Crystal	Symmetry	Method	Result
Sr5GeBi2	Pnma	r2SCAN+rVV10 shifted to the HSE06 gap	refractive index along the a axis at 589 nm 3.84; n (E ∥ b, λ = 589 nm) 3.96; refractive index nc at 589 nm 3.79
KPbBr3	Cmcm	r2SCAN+rVV10 shifted to the HSE06 gap	refractive index along the a axis at 589 nm 2.10; n (E ∥ b, λ = 589 nm) 2.08; refractive index nc at 589 nm 2.12
NaZnInCl4 (sodium zinc indium chloride)	P21/m	r2SCAN+rVV10 shifted to the HSE06 gap	n (E ∥ b, λ = 589 nm) 1.88; refractive index at 589 nm in a direction 5° from the a axis 1.91; refractive index approximately perpendicular to (001) at a wavelength of 589 nm 1.96
BaSnI4	C2/m	r2SCAN+rVV10 shifted to the HSE06 gap	refractive index at 589 nm normal to the bc plane 2.30; refractive index nc at 589 nm 2.37; n (E ∥ b, λ = 589 nm) 2.41
Bi1 Cl1 O2 Sr1	Cmcm	r2SCAN shifted to the HSE06 gap+SOC	refractive index along the a axis at 589 nm 2.07; n (E ∥ b, λ = 589 nm) 1.97; refractive index nc at 589 nm 2.12
CuAuCl4 (copper gold chloride)	C2/c	r2SCAN+rVV10 shifted to the HSE06 gap	index of refraction at 589 nm for light polarized 29° from the c-axis 1.12; refractive index at 589 nm in a direction 28° from the a axis 1.77; n (E ∥ b, λ = 589 nm) 0.70
Na2MgThS4 (sodium magnesium thorium sulfide)	P2/m	r2SCAN shifted to the HSE06 gap	index of refraction at 589 nm for light polarized 29° from the c-axis 2.22; n (E ∥ b, λ = 589 nm) 2.34; refractive index at 589 nm in a direction 10° from the a axis 2.36
K3ScSb2Se6	C2/m	r2SCAN+rVV10 shifted to the HSE06 gap	index of refraction at 589 nm for light polarized perpendicular to the ab-plane 2.98; refractive index along the a axis at 589 nm 4.28; n (E ∥ b, λ = 589 nm) 4.31
Rb3CeBi2Se6 (rubidium cerium bismuth selenide)	C2/m	r2SCAN+rVV10 shifted to the HSE06 gap	index of refraction at 589 nm for light polarized perpendicular to the ab-plane 2.39; n (E ∥ b, λ = 589 nm) 2.61; refractive index along the a axis at 589 nm 2.61
In1 La1 O6 Te1	P-31c	r2SCAN shifted to the HSE06 gap	refractive index for 589 nm light polarised normal to the c axis 1.91; refractive index nc at 589 nm 1.88
MnBr2·2H2O	C2/m	r2SCAN+U+rVV10 shifted to the HSE06 gap	n (E ∥ b, λ = 589 nm) 1.72; refractive index at 589 nm in a direction 40° from the a axis 1.75; index of refraction at 589 nm for light polarized 48° from the c-axis 1.84
Na3PaV2Te6	C2/m	r2SCAN+rVV10 shifted to the HSE06 gap	index of refraction at 589 nm for light polarized perpendicular to the ab-plane 2.83; refractive index along the a axis at 589 nm 3.65; n (E ∥ b, λ = 589 nm) 3.66
bismuth octaborate (Bi2B8O15)	P-1	r2SCAN shifted to the HSE06 gap+SOC	index of refraction at 589 nm for light polarized 39° from the c-axis 1.71; refractive index at 589 nm in a direction 48° from the a axis 1.75; index of refraction at 13° to the b-axis for a wavelength of 589 nm 1.82
As1 K2 S4 Sr1	P1	r2SCAN+rVV10 shifted to the HSE06 gap	index of refraction at 55° to the b-axis for a wavelength of 589 nm 2.10; refractive index at 589 nm in a direction 48° from the a axis 2.19; index of refraction at 589 nm for light polarized 29° from the c-axis 2.28
C3H4CdIN3S	P21/c	r2SCAN+rVV10 shifted to the HSE06 gap	n (E ∥ b, λ = 589 nm) 1.84; refractive index at 589 nm in a direction 47° from the a axis 1.85; index of refraction at 589 nm for light polarized 19° from the c-axis 1.99
As1 Cd1 F6 K1	P312	r2SCAN shifted to the HSE06 gap	refractive index for 589 nm light polarised normal to the c axis 1.59; refractive index nc at 589 nm 1.54